Calculations on a Te atom occupying a W lattice site (Te_W) in 2H-tungsten disulfide (site fraction 1/8) with r2SCAN+rVV10 yield a calculated widest band gap in the vicinity of the Fermi level of 0.285 eV and a calculated energy gap between occupied and unoccupied states of 0.117 eV. In the lab, undoped WS2 (P63/mmc) shows a band gap of 1.3 eV (approximate).
With DFT-HSE06, we obtain for neutral antisite Mg on the Cd sublattice (Mg_Cd) (site 2 of 2) in tetragonal ordered Mg₀.₆₂₅Cd₀.₃₇₅S [P-4, no. 81] (cell size N_atoms = 32) a calculated widest band gap in the vicinity of the Fermi level of 3.589 eV and a calculated energy gap between occupied and unoccupied states of 3.589 eV.
With DD-r2SCANH, we obtain for orthorhombic barium gallate [Ama2, no. 40] a calculated widest band gap in the vicinity of the Fermi level of 6.376 eV and a calculated energy gap between occupied and unoccupied states of 6.376 eV.
Calculations on a P atom occupying a N lattice site (P_N) (site 4 of 6) in trigonal Al₃Ga₂ScN₆ [P3m1, no. 156] (site fraction 1/18) with DFT-r2SCAN yield a calculated widest band gap in the vicinity of the Fermi level of 2.838 eV and a calculated energy gap between occupied and unoccupied states of 2.838 eV.
Calculations on neutral antisite Os on the Rb sublattice (Os_Rb) in monoclinic OsRb₂F₂Cl₄ [C2/m, no. 12] (cell size N_atoms = 36) with DFT-HSE06 (remark: doubtful) yield a calculated widest band gap in the vicinity of the Fermi level of 1.283 eV.
Calculations on neutral interstitial Cu (Cuᵢ) in monoclinic AgScP₂O₇ [C2, no. 5] (cell size N_atoms = 33) with DFT-r2SCAN yield a calculated widest band gap in the vicinity of the Fermi level of 2.258 eV and a calculated energy gap between occupied and unoccupied states of 0.000 eV.
With DFT-HSE06, we obtain for neutral antisite Cd on the Te sublattice (Cd_Te) (next to 1 Cd and 3 Zn) in monoclinic Zn₃Cd₃S₄Te₂ [Cm, no. 8] (cell size N_atoms = 36) a calculated widest band gap in the vicinity of the Fermi level of 1.283 eV and a calculated energy gap between occupied and unoccupied states of 1.283 eV.
With AM05, we obtain for monoclinic KAsSe₂ [Cc, no. 9] a calculated widest band gap in the vicinity of the Fermi level of 1.565 eV and a calculated energy gap between occupied and unoccupied states of 1.565 eV.
With r2SCAN+rVV10, we obtain for a neutral vacant Pd site (Va_Pd) in monoclinic SnPdSe₃ [C2/m, no. 12] (cell size N_atoms = 30) a calculated widest band gap in the vicinity of the Fermi level of 0.329 eV and a calculated energy gap between occupied and unoccupied states of 0.200 eV.
With DFT-HSE06, we obtain for SnGe6Se3Te4 [Cm] a calculated widest band gap in the vicinity of the Fermi level of 0.716 eV and a calculated energy gap between occupied and unoccupied states of 0.716 eV.
Calculations on neutral antisite Zn on the Al sublattice (Zn_Al) (site 2 of 2) in monoclinic Al₄ZnGeN₆ [Cm, no. 8] (cell size N_atoms = 36) with DFT-HSE06 yield a calculated widest band gap in the vicinity of the Fermi level of 3.186 eV, a calculated energy gap between occupied and unoccupied states of 0.000 eV, a total spin moment per cell of 1 Bohr magnetons and a highest spin magnetic moment among all atomic sites of 0.259 Bohr magnetons.
With DFT-HSE06, we obtain for a Br atom occupying an O lattice site (Br_O) (site 3 of 4) in tetragonal Zr₃Ba₄O₁₀ [I4/mmm, no. 139] (site fraction 1/20) a calculated widest band gap in the vicinity of the Fermi level of 4.451 eV and a calculated energy gap between occupied and unoccupied states of 0.000 eV.
With DFT-HSE06, we obtain for a neutral native O interstitial (Oᵢ) in triclinic Sc₂BaSe₄O₁₂ [P-1, no. 2] (cell size N_atoms = 38) a calculated widest band gap in the vicinity of the Fermi level of 5.500 eV and a calculated energy gap between occupied and unoccupied states of 5.500 eV.
With DFT-PBEsol, we obtain for a neutral native Ba interstitial (Baᵢ) in monoclinic AuAgBaS₂ [C2/m, no. 12] (cell size N_atoms = 30) a calculated widest band gap in the vicinity of the Fermi level of 0.647 eV and a calculated energy gap between occupied and unoccupied states of 0.647 eV.
With DD-PBE0, we obtain for monoclinic ordered In₀.₅Al₀.₅N [Pm, no. 6] a calculated widest band gap in the vicinity of the Fermi level of 2.240 eV and a calculated energy gap between occupied and unoccupied states of 2.240 eV. Experimentally, In0.5Al0.5N (alloy, wurtzite, P63mc) has an optical gap of 2.56 eV (film, sputtered on sapphire, degenerate n-type 10^20-10^21 cm-3, Burstein-Moss shifted).
Calculations on monoclinic HgCd₅S₃Se₃ [Cm, no. 8] with DFT (LDA) yield a calculated widest band gap in the vicinity of the Fermi level of 0.221 eV and a calculated energy gap between occupied and unoccupied states of 0.221 eV.
Calculations on a neutral vacant Fe site (Va_Fe) in orthorhombic ZrFe₂O₅ [Cmcm, no. 63] (cell size N_atoms = 48) with DFT-HSE06 yield a calculated widest band gap in the vicinity of the Fermi level of 1.735 eV, a calculated energy gap between occupied and unoccupied states of 1.735 eV, a total spin moment per cell of 2 Bohr magnetons and a highest spin magnetic moment among all atomic sites of 4.142 Bohr magnetons.
Calculations on a Te atom occupying a S lattice site (Te_S) (site 2 of 2) in orthorhombic ordered CdS₀.₅Se₀.₅ [Pmm2, no. 25] (site fraction 1/6) with DD-RSH-CAM yield a calculated widest band gap in the vicinity of the Fermi level of 1.816 eV and a calculated energy gap between occupied and unoccupied states of 1.816 eV.
With DFT (LDA), we obtain for a Br atom occupying a Cl lattice site (Br_Cl) in cubic VCsCl₆ [F-43m, no. 216] (site fraction 1/24) a calculated widest band gap in the vicinity of the Fermi level of 0.675 eV and a calculated energy gap between occupied and unoccupied states of 0.675 eV.
With DFT-HSE06, we obtain for F substituting for O (site 7 of 7) in La2Zr2GeO9 [C2/m] (1 in 18) a calculated widest band gap in the vicinity of the Fermi level of 5.229 eV and a calculated energy gap between occupied and unoccupied states of 0.000 eV.
With DFT-HSE06, we obtain for α-sodium monouranate a calculated widest band gap in the vicinity of the Fermi level of 3.894 eV and a calculated energy gap between occupied and unoccupied states of 3.894 eV.
With DFT-r2SCAN, we obtain for Al16P10SiAs5 [P1] (middle pair) a calculated widest band gap in the vicinity of the Fermi level of 1.707 eV and a calculated energy gap between occupied and unoccupied states of 0.000 eV.
Calculations on neutral antisite Sb on the As sublattice (Sb_As) (site 1 of 2) in monoclinic Ga₆P₃As₂Sb [Pm, no. 6] (cell size N_atoms = 24) with Hartree-Fock yield a calculated widest band gap in the vicinity of the Fermi level of 6.457 eV and a calculated energy gap between occupied and unoccupied states of 6.457 eV.
With PBEsol+SOC, we obtain for ilmenite nickel titanate (remark: not the ground state) a calculated widest band gap in the vicinity of the Fermi level of 0.810 eV and a calculated energy gap between occupied and unoccupied states of 0.810 eV.
With DFT-r2SCAN, we obtain for a neutral vacant Bi site (Va_Bi) in orthorhombic BiLaTe [Pnma, no. 62] (cell size N_atoms = 24) a calculated widest band gap in the vicinity of the Fermi level of 0.304 eV and a calculated energy gap between occupied and unoccupied states of 0.000 eV.
With BLYP, we obtain for a neutral La-on-Zr antisite (site 2 of 2) in La4Zr3O12 [R-3] (38-atom cell) a calculated widest band gap in the vicinity of the Fermi level of 3.471 eV and a calculated energy gap between occupied and unoccupied states of 0.000 eV.
With DFT-HSE06, we obtain for a Te atom occupying an As lattice site (Te_As) in orthorhombic SnZnPAs [I2₁2₁2₁, no. 24] (site fraction 1/8) a calculated widest band gap in the vicinity of the Fermi level of 0.978 eV and a calculated energy gap between occupied and unoccupied states of 0.000 eV.
With M06-SX, we obtain for a Pb atom occupying an In lattice site (Pb_In) (next to 3 As and 1 Sb) in trigonal Al₆In₂AsSb₇ [P3m1, no. 156] (site fraction 1/6) a calculated widest band gap in the vicinity of the Fermi level of 0.514 eV and a calculated energy gap between occupied and unoccupied states of 0.000 eV.
Calculations on cubic pyrochlore calcium pyrotantalate with DFT-HSE06 yield a calculated widest band gap in the vicinity of the Fermi level of 3.791 eV and a calculated energy gap between occupied and unoccupied states of 3.791 eV.
Calculations on a Mn atom occupying an Ag lattice site (Mn_Ag) (site 2 of 2) in triclinic SnAg₂BaS₃Se [P1, no. 1] (site fraction 1/8) with DFT-r2SCAN yield a calculated widest band gap in the vicinity of the Fermi level of 0.211 eV and a calculated energy gap between occupied and unoccupied states of 0.084 eV.
With sX-LDA, we obtain for a Te atom occupying a S lattice site (Te_S) (site 2 of 2) in a sheet of HfS₂Br₂ (site fraction 1/12) a calculated widest band gap in the vicinity of the Fermi level of 1.954 eV and a calculated energy gap between occupied and unoccupied states of 1.954 eV.
Calculations on a Se atom occupying a P lattice site (Se_P) in tetragonal Mg₂BaP₂ [I4/mmm, no. 139] (site fraction 1/18) with r2SCAN+D3(BJ)-ATM yield a calculated widest band gap in the vicinity of the Fermi level of 1.073 eV and a calculated energy gap between occupied and unoccupied states of 0.000 eV.